Simulation summary

DFT (r2SCAN) run on In2PSb (space group P3m1) finished: elastic tensor component C44 = 21.18 GPa, Poisson's ratio (Voigt–Reuss–Hill average) = 0.292, Vickers hardness predicted by an empirical model = 3.810 GPa, longitudinal sound velocity v_l (polycrystalline) = 4.054 km/s, transverse acoustic velocity v_T in polycrystalline form = 2.195 km/s, θ_D from the mean sound velocity = 233.9 K
MACE-MPA-0 (machine-learned potential) run on Hg2Mg6S7Se (space group No. 156) finished: elastic tensor component C44 = 15.56 GPa, Poisson's ratio (Voigt–Reuss–Hill average) = 0.355, longitudinal sound velocity v_l (polycrystalline) = 4.524 km/s, transverse acoustic velocity v_T in polycrystalline form = 2.143 km/s, θ_D from the mean sound velocity = 246.7 K